Calculated properties

When the band of the Si-O stretch of OH bonded to Si (the higher in wavenumber of 2 such; 3 modes per cell) at the reacting site before the step O-H* + HfCl4 → O-HfCl3* + HCl on hydroxylated α-quartz SiO2(10-10) with 7.6 vicinal Si–OH per nm² (cell area 1.3 nm²) is calculated with r2SCAN+rVV10 (remark: such values missed their lab check in r2SCAN+rVV10), the harmonic wavenumber (intensity-weighted mean) is 977 cm-1 and the harmonic wavenumber with D in place of H is 974 cm-1.